Calculated properties

Q: What does r²SCAN give for the rock-salt YN(110) surface (8.6 Å thick film)?
A: The ionization energy is 2.65 eV.

Q: What does LDA give for the KMnFeAs2(110) surface (Cmme) (9.7 Å thick film)?
A: The WF is 3.73 eV.

Q: What does r²SCAN give for a neutral Zn vacancy in Mg3Zn2O5 (R-3m) (40-atom cell)?
A: The net spin magnetization integrated over the cell is 2 μ_B and the largest atomic spin magnetic moment is 0.207 μ_B.

In experiments on the (110) surface of GaP (F-43m), the surface energy is 1.9 J/m² (zinc-blende, (110) face).
Task: estimate the GGA-PBE result for the 3C-GaP(110) surface (3.9 Å thick film).
Answer: γ_surf 0.57 J/m2

Q: What does LDA give for a substitutional Cd impurity at the Al site in full-Heusler TiRu2Al (substituted fraction x = 1/8)?
A: The energy of substitution is 2.91 eV.

Q: What does GGA-PBEsol give for B substituting for Ge (next to 1 Ge and 3 Sn) in SnGe3 (R3m) (1 in 21)?
A: The energy of substitution is 0.77 eV.

Task: estimate the LDA result for the rhombohedral Al4C3(11-20) surface (8.3 Å thick film).
Answer: conduction band minimum below the vacuum level 3.93 eV

Q: What does GGA-PBEsol give for Pb substituting for Sb in half-Heusler TiCoSb (F-43m) (1 in 8) (remark: doubtful)?
A: The net spin magnetization integrated over the cell is 0.349 μ_B and the largest atomic spin magnetic moment is 0.056 μ_B.